HSE06@PBE predicts that the (100) surface of GaAlN2 (Pmn21) (6.3 Å film) has an IP of 6.75 eV.
r²SCAN predicts that the (010) face of orthorhombic PdSeS (Pca2₁, orthorhombic) (5.7 Å thick layer) has an IP of 5.46 eV.
BLYP gives the (112̄0) face of rhombohedral sodium yttrium sulfide (NaYS₂) (R3̄m, rhombohedral) (8.0 Å thick layer) an IP of 4.53 eV.
GGA-PBEsol gives the (112̄0) face of trigonal Al₃P₂As (P3m1, trigonal) (5.9 Å thick layer) an IP of 5.50 eV.
HSE06@PBE gives the (001) surface of Ta2O5 (C2/m) (3.4 Å film) an IP of 6.43 eV.
r²SCAN predicts that the (112̄0) face of trigonal AlGa₂As₃ (aluminum gallium arsenide) (P3m1, trigonal) (8.0 Å thick layer) has an IP of 5.37 eV.
HSE predicts that the (101̄0) face of hexagonal ordered Mg₀.₅Zn₀.₅Se (P6₃mc, hexagonal) (3.6 Å thick layer) has an IP of 6.60 eV.
r²SCAN predicts that the (11-20) surface of ScZnInO4 (R3m) (6.8 Å film) has an IP of 5.67 eV.